DFT results

Task: estimate the a dielectric-dependent hybrid with spin–orbit coupling result for the Y0.5La0.5AlO3/LaSc0.25Al0.75O3 heterojunction (substrate: LaSc0.25Al0.75O3(001)).
Answer: ΔEv (Y0.5La0.5AlO3 relative to LaSc0.25Al0.75O3) -0.139 eV, calculated Eg(La0.5Y0.5AlO3) 6.538 eV and calculated Eg(LaAl0.75Sc0.25O3) 5.934 eV

Q: What does r2SCAN+rVV10 give for hexagonal Zr2InN(0001) on orthorhombic CoAsS(010)?
A: The smallest cross-interface atomic separation is 2.38 Å and the interfacial dipole shift is -0.40 eV.

Task: estimate the r2SCAN with HSE06 band edges result for a CoSi/Si(111) Schottky contact, with interfacial Pt (remark: this method failed its lab check).
Answer: electron injection barrier 0.65 eV and hole injection barrier 0.47 eV

Task: estimate the r2SCAN meta-GGA result for the interface between amorphous Ta0.8Sc0.2O2.3 and GaN (remark: a learned potential made the glass).
Answer: volumetric mass density of the gate dielectric 6.470 g/cm3 and ε∞ of the gate dielectric 3.894

Q: What does r2SCAN+rVV10 with HSE06 band edges give for the Co(0001)–single-layer Sb2Te3 interface (remark: this method failed a lab check: a barrier's change between two contacts, against spectra)?
A: The electron injection barrier is -0.35 eV and the hole injection barrier is 1.084 eV.

Task: estimate the r2SCAN+rVV10 with HSE06 band edges result for rhombohedral LiTaO3(11-20) with a hexagonal Ti(10-10) overlayer (remark: this method failed a lab check: a barrier's change between two metals on one substrate).
Answer: electron injection barrier 0.35 eV and hole injection barrier 4.89 eV

Task: estimate the r2SCAN+rVV10 result for cubic Bi2Ir2O7(110) on rhombohedral RbErO2(10-14).
Answer: smallest cross-interface atomic separation 2.14 Å and interfacial dipole shift 2.33 eV

Task: estimate the r2SCAN with HSE06 band edges result for largely disordered Au3Hf on amorphous HfSiO4 with 4.5 O/nm² between them (remark: a learned potential made the glass; doubtful).
Answer: hole injection barrier 3.825 eV

Q: What does r2SCAN+rVV10 give for orthorhombic ZrSi2(010) on cubic ZrC(100)?
A: The work per unit area to separate the interface into two free surfaces is 2.56 J m-2, the smallest cross-interface atomic separation is 1.87 Å and the work function difference (ZrSi2 minus ZrC) is 0.14 eV.

Task: estimate the r2SCAN meta-GGA result for a Zr2Cu/Ge(110) Schottky contact.
Answer: areal energy density of the interface -1.64 J m-2

Q: What does a dielectric-dependent hybrid with spin–orbit coupling give for the β-Al0.75In0.5Ga0.75O3/β-Al0.5In0.25Ga1.25O3 heterojunction (substrate: β-Al0.5In0.25Ga1.25O3(010))?
A: The ΔEc (β-Al0.5In0.25Ga1.25O3 relative to β-Al0.75In0.5Ga0.75O3) is 0.232 eV, the calculated Eg(β-Al0.75In0.5Ga0.75O3) is 4.963 eV and the calculated Eg(β-Al0.5In0.25Ga1.25O3) is 5.135 eV.

Q: What does r2SCAN+rVV10 with HSE06 band edges give for F-43m AgI(110) on Pmn21 AgCd2GaS4(100)?
A: The ΔEv (AgI relative to AgCd2GaS4) is 0.73 eV and the ΔEc (AgI relative to AgCd2GaS4) is 0.78 eV.

Task: estimate the r2SCAN+rVV10 with HSE06 band edges result for tetragonal TeO2(100) with an orthorhombic Rb2PtS2(001) overlayer.
Answer: ΔEv (Rb2PtS2 relative to TeO2) 2.06 eV and ΔEc (Rb2PtS2 relative to TeO2) 0.35 eV

Q: What does r2SCAN+rVV10 with dielectric-dependent hybrid r2SCAN band edges give for F-43m AlAs(110) on F-43m GaP(110) (remark: this method missed its lab check)?
A: The ΔEc (AlAs relative to GaP) is -0.10 eV.

Q: What does r2SCAN+rVV10 give for Fm-3m TaN(100) on I41/amd HfSiO4(110) (remark: this method failed a lab check: work of separation)?
A: The work per unit area to separate the interface into two free surfaces is 1.48 J m-2.

Q: What does r2SCAN meta-GGA give for the amorphous SiO2/CaCo interface (remark: a learned potential made the glass)?
A: The EWF is 2.918 eV, the vacuum WF of the gate electrode with the dielectric removed is 2.688 eV and the unrelaxed work of separation is 1.986 J m-2.

Q: What does r2SCAN+rVV10 give for hexagonal Ti3Al(10-10) on hexagonal BaAg5(10-10)?
A: The work per unit area to separate the interface into two free surfaces is 2.76 J m-2, the smallest cross-interface atomic separation is 2.69 Å and the work function difference (Ti3Al minus BaAg5) is -0.58 eV.

Q: What does HSE06 with spin–orbit coupling give for In0.125Al0.875P/GaP on GaAs0.3125P0.6875(001)?
A: The ΔEc (GaP relative to In0.125Al0.875P) is 0.347 eV, the ΔEv (In0.125Al0.875P relative to GaP) is -0.521 eV, the calculated Eg(In0.125Al0.875P) is 2.208 eV and the calculated Eg(GaP) is 2.034 eV.

Q: What does r2SCAN+rVV10 give for orthorhombic ZnAs(100) on cubic Lu2O3(100)?
A: The work per unit area to separate the interface into two free surfaces is 1.19 J m-2, the smallest cross-interface atomic separation is 1.98 Å and the interfacial dipole shift is 1.02 eV.

Q: What does r2SCAN+rVV10 give for a WS2/WSeTe van der Waals heterostructure?
A: The interface binding energy is 17.91 meV/Å^2, the interlayer distance is 3.717 Å and the dipole-induced potential step at the interface is 0.086 eV.

Task: estimate the r2SCAN+rVV10 with HSE06 band edges result for trigonal CaMg2Sb2(0001) with a hexagonal Cr2AlC(0001) overlayer (remark: this method failed a lab check: a barrier's change between two metals on one substrate).
Answer: electron injection barrier 0.13 eV and hole injection barrier 1.04 eV

Q: What does r2SCAN+rVV10 give for Pm-3n Nb3Pt(111) on P63/mmc BN(0001) (remark: this method failed a lab check: work of separation)?
A: The work per unit area to separate the interface into two free surfaces is 0.69 J m-2.

Task: estimate the r2SCAN+rVV10 result for Fm-3m GdSb(100) on Cmc21 BaZnF4(010) (remark: this method failed a lab check: work of separation).
Answer: work per unit area to separate the interface into two free surfaces 0.73 J m-2

Q: What does dielectric-dependent PBE0 give for the interface between amorphous Ca0.8Si0.2O1.2 and Si (remark: a learned potential made the glass; this method failed its lab check)?
A: The calculated insulator band gap is 5.913 eV.

Task: estimate the r2SCAN+rVV10 with HSE06 band edges result for C2/m Ca3V2O8(201) on I-42m Cu2CdSnS4(103).
Answer: ΔEv (Ca3V2O8 relative to Cu2CdSnS4) -2.99 eV and ΔEc (Ca3V2O8 relative to Cu2CdSnS4) 0.94 eV

Q: What does r2SCAN+rVV10 give for hexagonal WB2(0001) on monoclinic MoO2(010)?
A: The work per unit area to separate the interface into two free surfaces is 3.43 J m-2, the smallest cross-interface atomic separation is 1.96 Å and the work function difference (WB2 minus MoO2) is -1.23 eV.

Q: What does r2SCAN+rVV10 with HSE06 band edges give for cubic ScPdSb(110) with a tetragonal BaSrTi2O6(100) [perovskite (110)] overlayer?
A: The ΔEv (BaSrTi2O6 relative to ScPdSb) is -3.38 eV and the ΔEc (BaSrTi2O6 relative to ScPdSb) is -0.48 eV.

Q: What does r2SCAN+rVV10 give for NiAl(110) on scheelite-type CaWO4(112)?
A: The interfacial distance is 1.66 Å.

Q: What does r2SCAN meta-GGA give for the interface between amorphous SiN0.19O1.71 and 4H-SiC (remark: a learned potential made the glass)?
A: The volumetric mass density of the gate dielectric is 2.292 g/cm3 and the ε∞ of the gate dielectric is 2.270.

Task: estimate the a dielectric-dependent hybrid with spin–orbit coupling result for the LaScO3/BaSnO3 heterojunction (substrate: BaSnO3(001)).
Answer: ΔEv (LaScO3 relative to BaSnO3) 0.493 eV, calculated Eg(LaScO3) 6.044 eV and calculated Eg(BaSnO3) 3.031 eV

Task: estimate the r2SCAN with HSE06 band edges result for CaAl2 on 6H-SiC(0001) (remark: this method failed its lab check).
Answer: electron injection barrier 1.05 eV and hole injection barrier 1.86 eV

Q: What does r2SCAN meta-GGA give for a VSb2/ZnO(000-1) Schottky contact?
A: The areal energy density of the interface is 0.44 J m-2.